Calculated properties

crystal	symmetry	system	functional	remark	γ_surf [J/m²]	measured
MoRe	R-3m, rhombohedral	(10-10) surface, t_film = 4.8 Å	PET-OMat-S (machine-learned potential)	-	2.7	-
In2GaSb2As	Cm, monoclinic	(010) surface, t_film = 4.5 Å	DFT (PBE)	-	0.3	-
4H-Cu	P63/mmc	(0001) surface, 4.1 Å film	DFT (PBEsol)	-	1.6	Cu (Fm-3m): mean surface energy 1.67 J/m² (near melting point)
LaTaO4	P2/c	(010) surface, 17.0 Å film	r2SCAN+D3(BJ)-ATM	-	0.8	-
HfZrTiN3	Imm2	(010) surface, 8.9 Å film	DFT (PBE)	doubtful: it includes the strain energy of another functional's geometry	1.4	-
InGa3AlAs5	Imm2	(010) surface, 6.1 Å film	DFT (PBEsol)	-	0.7	-
B3Al2As5	C2, monoclinic	(100) surface, t_film = 12.4 Å	DFT (PBE)	-	1.3	-
Ni3In2Bi2	C2/m, monoclinic	(001) surface, t_film = 5.1 Å	DFT (r2SCAN)	-	0.7	-
CoNi2Si6	P-3m1	(10-10) surface, 13.0 Å film	DFT (PBE)	doubtful: it includes the strain energy of another functional's geometry	1.5	-
Zr3CN	R-3	(0001) surface, 10.5 Å film	DFT (PBE)	doubtful: it includes the strain energy of another functional's geometry	2.9	-
ordered Ta0.5Nb0.5C	P-6m2, hexagonal	(11-20) surface, t_film = 7.4 Å	DFT (PBE)	doubtful: it includes the strain energy of another functional's geometry	2.4	-
BaAl2Si2	Pnma, orthorhombic	(010) surface, t_film = 4.3 Å	DFT (PBE)	-	0.8	-
half-Heusler TiNiSi	-	(110) surface, t_film = 3.9 Å	MACE-MPA-0+D3(BJ) (machine-learned potential)	-	2.6	-
Ru3Sb	Pm-3m	(111) surface, 4.5 Å film	RPBE	doubtful: it includes the strain energy of another functional's geometry	0.9	-
hexagonal PtPb	-	(11-20) surface, t_film = 4.3 Å	SevenNet-l3i5 (machine-learned potential)	-	0.5	-
NbMo	Cmmm	(100) surface, 9.7 Å film	SevenNet-l3i5 (machine-learned potential)	-	2.5	-
ordered Mg0.5Cd0.5Te	R3m, rhombohedral	(11-20) surface, t_film = 4.6 Å	PBE+D4	doubtful: it includes the strain energy of another functional's geometry	0.4	-
Co2Si	Pnma, orthorhombic	(010) surface, t_film = 3.7 Å	DFT (PBE)	-	2.1	-
L12 Ni3Pt	Pm-3m, cubic	(111) surface, t_film = 4.2 Å	DFT (PBE)	-	1.7	-
LaCuOS	P4/nmm, tetragonal	(100) surface, t_film = 8.0 Å	DFT (PBE)	-	0.7	-
CoCu	P-6m2, hexagonal	(11-20) surface, t_film = 8.6 Å	SevenNet-l3i5 (machine-learned potential)	-	1.9	-
CoNiAl2	P4/mmm, tetragonal	(110) surface, t_film = 8.0 Å	MEAM (force field)	-	1.5	-
PtAu	P-6m2, hexagonal	(11-20) surface, t_film = 5.6 Å	EAM (force field)	-	0.8	-
15R-ZnS	R3m, rhombohedral	(11-20) surface, t_film = 5.8 Å	MACE-MPA-0+D3(BJ) (machine-learned potential)	-	0.7	-
ordered Ga0.75Al0.25P0.75As0.25	R3m, rhombohedral	(11-20) surface, t_film = 7.8 Å	SevenNet-0 (machine-learned potential)	-	0.7	-
C49 TiSi2	-	(100) surface, t_film = 8.9 Å	DFT (r2SCAN)	doubtful: it includes the strain energy of another functional's geometry	2.1	-
Ca4Bi2O	I4/mmm	(100) surface, 4.7 Å film	MACE-MPA-0+D3(BJ) (machine-learned potential)	-	0.9	-
zincblende FeN	-	(110) surface, t_film = 10.5 Å	PET-OMat-S (machine-learned potential)	-	1.4	-
TiAg	P4/nmm	(100) surface, 5.7 Å film	optB86b-vdW	doubtful: it includes the strain energy of another functional's geometry	1.9	-
Sr2CoH6	Fm-3m, cubic	(111) surface, t_film = 17.2 Å	DFT (LDA)	doubtful: it includes the strain energy of another functional's geometry	0.7	-
RuGeO4	Cmmm	(010) surface, 6.3 Å film	DFT (PBEsol)	-	1.2	-
CsCl-type TaMo	-	(110) surface, t_film = 13.6 Å	PET-OMAD-S (machine-learned potential)	-	2.9	-